* SiGeO4 (I-4): rigid-ion Morse (force field) (remark: doubtful) bulk modulus 123 GPa
* ZrSn3Se8 (P-3m1): LDA bulk modulus 42 GPa
* Zn2Hg2SSe3 (P3m1): PBEsol bulk modulus 59 GPa
* CaLaFe₄Ge₄ (P4/mmm, tetragonal): r2SCAN bulk modulus 92 GPa
* HgBe3S3Te (P3m1): PBEsol bulk modulus 72 GPa
* Sn5Si3 (P-4m2): PBEsol bulk modulus 55 GPa
* Ba₄Al₆O₁₂Se (I-43m, cubic): PBEsol bulk modulus 85 GPa
* Ta2Mo5 (I4/mmm): EAM (force field) bulk modulus 242 GPa
* ScS2 (C2/m): r2SCAN bulk modulus 84 GPa
* LaCoAl₆ (P4/mmm, tetragonal), lattice fixed to that of LaCoGa₆: r2SCAN bulk modulus 105 GPa
* NaYIn₂Cl₆ (R3, rhombohedral): PBEsol bulk modulus 18 GPa
* rock-salt BeO: PET-OMat-S (machine-learned potential) bulk modulus 211 GPa [expt.: BeO (P63mc): bulk modulus 240 GPa]
* LuCr₂AlO₆ (R3, rhombohedral), lattice fixed to that of ScCr₂AlO₆: r2SCAN bulk modulus 252 GPa
* Pt₈Al (I4/mmm, tetragonal): GFN1-xTB (tight binding) bulk modulus 181 GPa
* BaZn₂Si (R3m, rhombohedral): r2SCAN bulk modulus 47 GPa
* Ni3Cd (I4/mmm): PBEsol bulk modulus 173 GPa